DFT results

crystal, system, method, remark, result
CH2CHCH* → C2H2* + CH2* on Al-terminated Ni2Al3(10-11), -, harmonic transition-state theory on r2SCAN+rVV10//rev-vdW-DF2, the same calculation in rev-vdW-DF2 missed its lab check on barriers, "200 °C forward rate constant, log10(k/s⁻¹) 2.2; 300 °C forward rate constant, log10(k/s⁻¹) 4.1; 400 °C forward rate constant, log10(k/s⁻¹) 5.4; log10 of the reverse reaction rate per site in s⁻¹ at unit coverages and 300 °C 0.0"
reaction Rh(cod)(Cp)* → Rh(Cp)* + cod* on Rh(111) precovered with 7.6 O per nm², "1.57 nm² cell, cod: 1,5-cyclooctadiene", harmonic transition-state theory on r2SCAN+rVV10//rev-vdW-DF2, "the same calculation in rev-vdW-DF2 missed its lab check on clean surfaces' barriers; the layer rearranges into a higher form than its reference, and a lower one may exist; the layer has a lower arrangement that the search missed; the saddle has no imaginary mode on a rigid slab; the energy of spin polarization is rev-vdW-DF2's; the search may have missed a lower arrangement of the layer; DFT didn't follow the whole path; the slab's lower magnetic state isn't used; may be too fast, as any rise to the separated fragments isn't counted", "200 °C forward rate constant, log10(k/s⁻¹) -9.1; 300 °C forward rate constant, log10(k/s⁻¹) -5.4; 400 °C forward rate constant, log10(k/s⁻¹) -2.8"
reaction Mo((CH3)3CN)(N(CH3)2)* → Mo((CH3)3CN)* + N(CH3)2* on Mo/Si-terminated tetragonal MoSi2(110), -, harmonic transition-state theory on optB88-vdW//rev-vdW-DF2, the same calculation in rev-vdW-DF2 missed its lab check on barriers, "200 °C forward rate constant, log10(k/s⁻¹) -3.0; 300 °C forward rate constant, log10(k/s⁻¹) -0.3; 400 °C forward rate constant, log10(k/s⁻¹) 1.7; log10 of the reverse reaction rate per site in s⁻¹ at unit coverages and 300 °C 8.7"
reaction AlH(CH3)2* → Al(CH3)2* + H* on Al-terminated γ-TiAl(110) precovered with 17.5 Al per nm², slab cell with a surface area of 1.37 nm², harmonic transition-state theory on optB88-vdW//rev-vdW-DF2, the same calculation in rev-vdW-DF2 missed its lab check on clean surfaces' barriers; an adsorbed state may be short-lived, "200 °C forward rate constant, log10(k/s⁻¹) 8.5; 300 °C forward rate constant, log10(k/s⁻¹) 9.4; 400 °C forward rate constant, log10(k/s⁻¹) 10.1; log10 of the reverse reaction rate per site in s⁻¹ at unit coverages and 300 °C 11.4"
"elementary step CH3CH2CH2CH2* → CH3CH2CH2CH* + H* on the Si-terminated ZrSi2(021) surface, axes c < a < b", -, harmonic transition-state theory on optB88-vdW//rev-vdW-DF2, the same calculation in rev-vdW-DF2 missed its lab check on barriers, "200 °C forward rate constant, log10(k/s⁻¹) 3.1; 300 °C forward rate constant, log10(k/s⁻¹) 4.9; 400 °C forward rate constant, log10(k/s⁻¹) 6.2; log10 of the reverse reaction rate per site in s⁻¹ at unit coverages and 300 °C 6.5"
CCCHCHO(ads) → CHCHCC(ads) + O(ads) on the Ir(100) surface, -, harmonic transition-state theory on rev-vdW-DF2, this method missed its lab check on barriers, "200 °C forward rate constant, log10(k/s⁻¹) 3.9; 300 °C forward rate constant, log10(k/s⁻¹) 5.5; 400 °C forward rate constant, log10(k/s⁻¹) 6.6; log10 of the reverse reaction rate per site in s⁻¹ at unit coverages and 300 °C 2.7"
the reaction COH* → OH* + C* on Al/Cu-terminated η2-CuAl(001) (axes b < c < a), -, harmonic transition-state theory on r2SCAN+rVV10//rev-vdW-DF2, the same calculation in rev-vdW-DF2 missed its lab check on barriers, "200 °C forward rate constant, log10(k/s⁻¹) 12.3; 300 °C forward rate constant, log10(k/s⁻¹) 12.4; 400 °C forward rate constant, log10(k/s⁻¹) 12.6; log10 of the reverse reaction rate per site in s⁻¹ at unit coverages and 300 °C -1.3"
CH3CH2OH* → CH3CHOH* + H* on Mo(110) precovered with 2.7 CH2CHCH2/nm², slab cell with a surface area of 1.12 nm², harmonic transition-state theory on r2SCAN+rVV10//rev-vdW-DF2, the same calculation in rev-vdW-DF2 missed its lab check on clean surfaces' barriers, "200 °C forward rate constant, log10(k/s⁻¹) 7.0; 300 °C forward rate constant, log10(k/s⁻¹) 8.0; 400 °C forward rate constant, log10(k/s⁻¹) 8.7; log10 of the reverse reaction rate per site in s⁻¹ at unit coverages and 300 °C 3.7"